Calculated properties

Compound	System	Method	Remark	Result
oxygen-vacancy–nitrogen complex near the interface of an amorphous HfO$_2$ film on amorphous In$_2$O$_3$	2.0 angstroms inside the HfO$_2$ (amorphous) from interface 1	HISS	one site in one model; a lower state of another sort isn't counted; a lower structure may be missing; the defect moves or rebonds away from this site; includes a wider rearrangement of the stack; not checked against measurements	binding energy (positive if bound) relative to a free N atom (Fermi level at mid-gap of amorphous In2O3) 4.68 eV
antimony-doped silicon cluster model Si(OH)$_3$–SbH$_2$ undergoing Si–Sb bond cleavage by HF$_2$⁻ (aq)	extra explicit waters: 3, etchant: 1 M, mechanism: associative	ωB97M-V/SMD//B3LYP-D4	this method missed its lab check	Gibbs energy of the reactant complex relative to the separated reactants (25 °C) 11.0 kJ/mol; Gibbs energy of the first transition state relative to the separated reactants (Si-F forms, 25 °C) 53.2 kJ/mol; Gibbs energy of the first intermediate relative to the separated reactants (adduct, 25 °C) 31.9 kJ/mol; Gibbs energy of the second intermediate relative to the separated reactants (with the bond broken and a new group on the center, 25 °C) -9.8 kJ/mol; Gibbs energy of the third transition state relative to the separated reactants (H transfer, 25 °C) 6.5 kJ/mol; Gibbs energy of the product complex relative to the separated reactants (25 °C) -85.7 kJ/mol